Calculated properties

According to r2SCAN meta-GGA, MgAg2SiS4 in No. 121 (at 2 GPa) has a static dielectric constant of 7.
At the PET-MAD-S 1.6 (machine-learned potential) level, MgIr2ZnGa2 in No. 164 shows a lowest optical phonon frequency at Γ (imaginary shown as negative) of 82.04 1/cm.
At the PBEsol+DMFT level, Ti6AgIn in No. 200 shows a calculated VBM–CBM gap of 0.0 eV.
According to SCAN, BaRhZn2 in No. 160 has a DOS near EF (about ±0.2 eV) of 0.477 states/eV per atom and a ⟨vF⟩ of 4.335 10⁵ m/s.